Computed values

Within r2SCAN + spin-orbit coupling, electrons in C6H4BaN2O5 in P-1 (remark: The electrons are so heavy that they may hop rather than move in bands, which the calculation assumes) is found to have a maximum power factor per unit relaxation time (PF/τ) at 300 K of 5.8 ×10¹⁰ W/(m K² s), a maximum power factor per unit relaxation time (PF/τ) at 600 K of 7.2 ×10¹⁰ W/(m K² s) and a maximum power factor per unit relaxation time (PF/τ) at 900 K of 6.8 ×10¹⁰ W/(m K² s).
Within r2SCAN + spin-orbit coupling, holes in LaSiP₃ in No. 14 (remark: The undoped crystal's own electrons and holes change the coefficient by 10 μV/K or more up to 10¹⁸ per cm³ at 900 K, and the second set's often at heavier doping and lower temperature too. Those values hang on the gap, and on giving electrons and holes the same relaxation time. r2SCAN usually makes a gap too narrow. HSE06 gives these bands a gap of 1.27 eV) is found to have a maximum power factor per unit relaxation time (PF/τ) at 300 K of 22 ×10¹⁰ W/(m K² s), a maximum power factor per unit relaxation time (PF/τ) at 600 K of 37 ×10¹⁰ W/(m K² s) and a maximum power factor per unit relaxation time (PF/τ) at 900 K of 46 ×10¹⁰ W/(m K² s).